Calculated properties

[r²SCAN] YAlGe (Cmcm): formation enthalpy = -0.73 eV atom⁻¹
[r²SCAN] CsTaSe₃ (Cmc2₁): D_calc = 5.74 g/cm^3, decomposition energy (negative if stable) = -41 meV atom⁻¹, E_coh = 4.42 eV atom⁻¹